DFT results

Calculations on the reaction Si-OH + H2O → Si-OH + H2O of one molecule with one Si-OH bond in amorphous SiO2 with one OH group to six Si (modelled as Si36O75H6) (at the bond with the lowest transition state found) with r2SCAN+rVV10 (remark: barely checked against measurements; the glass is a bond-switching model; probably about 0.2 eV too low, to judge by coupled cluster on molecules) yield an E_act with respect to the molecule's most favorable state next to the bond of 1.45 eV.

With RPBE//r2SCAN+rVV10, we obtain for the etch step (*N)SiF3 + HCl(g) → *NH + SiClF3(g) (HCl breaking the last Si-N back bond; once the site has reacted with 2 HF) on β-Si₃N₄(0001) with 6.0 × 10¹⁴ OH/cm² and 6.0 × 10¹⁴ NH/cm² (simulation cell of 1.50 nm²) (remark: r2SCAN+rVV10 missed its lab check on barriers; the reference surface relaxed to a lower form; the surface is metastable, as it has a lower form) an energy barrier from the adsorbed reactants to the transition state of 1.31 eV, an energy of the transition state with respect to the infinitely separated reactants of 1.21 eV and a transition-state energy relative to the adsorbed products of 1.78 eV.

Calculations on the reaction SiH2Cl* → SiH2* + Cl* (decomposition of an adsorbed fragment; the group's Cl moves to a surface Ge atom that is three or more bonds from its site, and its Si atom bonds to a surface Ge atom that is two bonds from its site) at the two atoms of one dimer (Ge-SiH2Cl and Ge-Cl) on otherwise clean Ge(001)-2×1 (2.56 nm² cell) with r2SCAN+rVV10 (remark: this method missed its lab check on barriers; a higher saddle may lie on the way; a state with two lone dangling bonds may have a lower, spin-polarized form; other bonds change too) yield a barrier height of 1.35 eV and a reverse reaction barrier of 0.90 eV.

With r2SCAN+rVV10, we obtain for the reaction Si-O + H2O → Si-OH + H-O of one molecule with one Si-O bond in amorphous Al2SiO5 (at one 1.57 Å bond picked for a low transition state, with the attacked Si bonded to 4 O, and the leaving O to 1 Si and 1 Al at an angle of 147° to the bond) (remark: barely checked against measurements; a learned potential made the glass; other bonds change too; probably about 0.2 eV too low, to judge by coupled cluster on molecules; the search is unsure in glasses with a metal; includes the molecule's move from another atom, where it may react more easily; the attacked bond doesn't fully break) an E_act with respect to the molecule's most favorable state next to the bond of 0.67 eV.

Calculations on the reaction Si4H10(g) → Si2H5* + Si2H5* (dissociative adsorption) at the two atoms of one dimer (bare Si and bare Si) on otherwise hydrogen-terminated Si(001) 2x1 surface (A = 2.36 nm² per surface cell) with RPBE//r2SCAN+rVV10 (remark: r2SCAN+rVV10 missed its lab check on barriers; a lower path may exist) yield an activation barrier from the adsorbed state of 0.61 eV, an ETS − E(separated reactants) of 0.95 eV, a reverse reaction barrier of 2.52 eV and an overall activation energy, largest rise from any state to a later one of 0.95 eV.

With r2SCAN+rVV10, we obtain for the etch step *Ga + *OH + HBr(g) → *Ga-Br + H2O(g) (HBr turning OH into H2O, with its Br going to Ga) on amorphous InGaZnO4 with 6.9 OH per nm² (1.16 nm² cell) (remark: not checked against measurements; no saddle was found; one patch of a glass that a learned potential made; the barrier from the intact adsorbed state is unknown; the surface is metastable, as it has a lower form) a forward activation energy, relative to the initial state (IS) of 0.00 eV and an overall energy barrier, desorption included (largest energy rise from any state to any later state) of 0.71 eV.

With rev-vdW-DF2//r2SCAN+rVV10, we obtain for the reaction Br* + H* → HBr(g) (recombinative desorption) at the two atoms of one dimer (Si-Br and Ge-H) on otherwise hydrogen-terminated Si(001) 2x1 surface (A = 2.36 nm² per surface cell) (remark: r2SCAN+rVV10 missed its lab check on barriers; no saddle was found) a barrier height of 2.45 eV.

Calculations on the reaction RuCpEt(CO)2 → Ru(C5H5)Et(CO)* + CO (RuCpEt(CO)2 = dicarbonyl(cyclopentadienyl)(ethyl)ruthenium) on a-SiO₂ (4.1 OH/nm²) (A = 1.45 nm² per cell) with HSE06-D3(BJ)//r2SCAN+rVV10 (remark: r2SCAN+rVV10 missed its lab check on barriers; one patch of a glass that a learned potential made; the slab has a lower form) yield an Ea from the adsorbed state of 2.46 eV and an energy of the transition state with respect to the separated reactants of 1.30 eV.

With HSE06-D3(BJ)//r2SCAN+rVV10, we obtain for the reaction SiH2Cl2(g) → SiHCl2* + H* (dissociative adsorption) at the two atoms of one dimer (bare Si and bare Si) on clean Si₀.₂₅Ge₀.₇₅(001)-(2×1) (A = 2.51 nm² per surface cell) (remark: r2SCAN+rVV10 missed its lab check on barriers; one random arrangement of the alloy) an activation barrier from the adsorbed state of 0.22 eV, an ETS − E(separated reactants) of -0.35 eV, a reverse reaction barrier of 2.10 eV and an overall activation energy, largest rise from any state to a later one of 0.22 eV.

With rev-vdW-DF2//r2SCAN+rVV10, we obtain for the reaction SiHCl3(g) → SiHCl2* + Cl* (dissociative adsorption) at the two atoms of one dimer (bare Si and bare Si) on Si(001)-(2×1):H with one Sb atom in the nearest like top-layer position not directly bonded to the reaction site, which is itself not part of the H coverage (no hydrogen adsorbed on antimony, 2.36 nm^2 supercell) (remark: r2SCAN+rVV10 missed its lab check on barriers) an activation barrier from the adsorbed state of 0.20 eV, an ETS − E(separated reactants) of -0.21 eV, a reverse reaction barrier of 2.09 eV and an overall activation energy, largest rise from any state to a later one of 0.20 eV.

Calculations on the reaction AlMe* → Al* + Me* (further dissociation; following AlMe3 → AlMe2* + Me* and then AlMe2* → AlMe* + Me*; the grafted Al is bonded to four Mo of the surface) on unpassivated Mo(110) surface (A = 1.12 nm² per surface cell) with r2SCAN+rVV10 (remark: not checked against measurements) yield a barrier height of 0.75 eV.

Calculations on the reaction O-H* + Ru(EtCp)2 → O-Ru(EtCp)* + EtCpH (Ru(EtCp)2 = bis(ethylcyclopentadienyl)ruthenium) at a full inhibitor layer of acetic acid (bound by AcOH + OH* → C2H3O2* + H2O; 5.4 per nm²) on a-Al₂O₃ (7.2 OH/nm²) (A = 1.11 nm² per cell) with ωB97M-V//r2SCAN+rVV10 (remark: not checked against measurements; crowded by its periodic images; from a constrained structure, not a true saddle; one patch of a glass that a learned potential made; the reference layer relaxed to a lower form; the slab has a lower form) yield an Ea from the adsorbed state of 6.62 eV.

With HSE06-D3(BJ)//r2SCAN+rVV10, we obtain for the etch step PF3(g) → F (on 1 Hf) + PF2 (on 2 Hf and 1 O) (PF3 breaking its P-F bond) on clean (1̄11)-oriented slab of monoclinic HfO₂ (surface area of 1.31 nm² per cell) (remark: not checked against measurements; the path starts from an adduct; the saddle covers only a later part of the step) an intrinsic activation energy (relative to the adsorbed reactant) of 0.04 eV, an ETS − E_separated reactants of -1.33 eV and an overall energy barrier (largest energy rise from any state to any later state) of 0.04 eV.

Calculations on the reaction Ru(C6H6)(chd) → C12H13Ru* + H* (by C-H scission, and then H2O leaves to the gas, taking the surface's OH with it; Ru(C6H6)(chd) = (benzene)(1,3-cyclohexadiene)ruthenium) on Cu native-oxide surrogate, Cu₂O(100) with 5.6 bridging OH per square nanometer (A = 1.43 nm² per cell) with HSE06-D3(BJ)//r2SCAN+rVV10 (remark: r2SCAN+rVV10 missed its lab check on barriers; a lower path may exist) yield an Ea from the adsorbed state of 1.70 eV and an energy of the transition state with respect to the separated reactants of 0.62 eV.

Calculations on the reaction Mg(C5H5)2(g) + H* → MgC5H5* + C5H6(g) (exchange with a surface group; the molecule's C atom bonds to the surface group's H atom, and the rest of the molecule stays on the surface) at a surface Ga atom on In₀.₂₅Ga₀.₇₅N (0001) face covered with adsorbed hydrogen (θ(H) = 3/4, in-plane cell area 1.11 nm²) with HSE06-D3(BJ)//r2SCAN+rVV10 (remark: not checked against measurements; one random arrangement of the alloy) yield a barrier height with respect to an intermediate of 1.31 eV, an ETS − E(separated reactants) of -0.16 eV, a barrier for the back reaction out of an intermediate of 0.57 eV and an overall activation energy, largest rise from any state to a later one, with desorption included of 1.84 eV.

Calculations on the reaction 2 CH3SO3* → C2H6SO3* + SO3* at a full inhibitor layer of methanesulfonic acid (bound by MeSO3H → CH3SO3* + ½ H2; 5.4 per nm²) on bare Cu(111) slab (A = 1.48 nm² per cell) with optB88-vdW//r2SCAN+rVV10 (remark: r2SCAN+rVV10 missed its lab check on layers' densities and losses) yield an activation energy Ea of 1.76 eV.

With rev-vdW-DF2//r2SCAN+rVV10, we obtain for the reaction MoCl5 → MoCl4* + Cl* at a full inhibitor layer of pyrrole (bound by pyrrole → C4H4N* + ½ H2; 4.7 per nm²) on bare W(110) (1.48 nm² cell) (remark: not checked against measurements; from a constrained structure, not a true saddle; the adsorbed precursor is ionized, so this holds only at about one per cell; the top may be a constrained point on the way into the layer) an Ea from the adsorbed state of 1.59 eV.

With r2SCAN+rVV10, we obtain for the reaction CH3Cl(g) → CH3* + Cl* (dissociative adsorption) at two neighbouring top atoms (bare Si and bare Si) on 4H-SiC(0001) with all other sites capped by H (A = 0.98 nm² per surface cell) (remark: this method missed its lab check on barriers; a spin crossing wasn't calculated) an activation barrier from the adsorbed state of 0.23 eV, a reverse reaction barrier of 4.84 eV and an overall activation energy, largest rise from any state to a later one of 0.23 eV.

Calculations on the reaction H2(g) + Cl* → H* + HCl(g) (exchange with a surface group; the molecule's H atom bonds to the surface group's Cl atom, and the rest of the molecule stays on the surface) at a surface Ga atom on otherwise unpassivated GaN(112̄0) surface (next to an H-covered N atom, in-plane cell area 1.14 nm²) with HSE06-D3(BJ)//r2SCAN+rVV10 (remark: not checked against measurements; the saddle covers only part of the step) yield an activation barrier from the adsorbed state of 1.32 eV, an ETS − E(separated reactants) of 1.10 eV, a barrier for the back reaction out of an intermediate of 0.88 eV and an overall activation energy, largest rise from any state to a later one, with desorption included of 1.41 eV.

With rev-vdW-DF2//r2SCAN+rVV10, we obtain for the reaction tBuCOOH → C5H9O2* + H* (by C-H scission; tBuCOOH = pivalic acid) on bare Ru(0001) (1.01 nm² cell) (remark: r2SCAN+rVV10 missed its lab check on barriers) an Ea from the adsorbed state of 0.95 eV and an energy of the transition state with respect to the separated reactants of -0.10 eV.

With ωB97M-V//r2SCAN+rVV10, we obtain for the reaction O-H* + HfCp(OMe)3 → O-Hf(C5H5)(OMe)2* + MeOH (HfCp(OMe)3 = (cyclopentadienyl)trimethoxohafnium) on a-TiO₂ (4.1 OH/nm²) (A = 1.46 nm² per cell) (remark: r2SCAN+rVV10 missed its lab check on barriers; one patch of a glass that a learned potential made) an Ea from the adsorbed state of 0.45 eV and an energy of the transition state with respect to the separated reactants of -1.95 eV.

With rev-vdW-DF2//r2SCAN+rVV10, we obtain for the reaction C4H9O2* + H* → C4H10O2 at a full inhibitor layer of butanal (bound by butanal + H* → C4H9O*; 3.0 per nm²) on hydroxylated m-ZrO₂(1̄11) surface (4.5 bridging OH/nm²) (A = 1.33 nm² per cell) (remark: r2SCAN+rVV10 missed its lab check on layers' densities and losses; the reference surface relaxed to a lower form) an activation energy Ea of 0.85 eV, a reaction energy to the adsorbed products of 0.62 eV, an overall reaction energy to the desorbed, non-interacting products of 2.23 eV and a product desorption energy of 1.61 eV.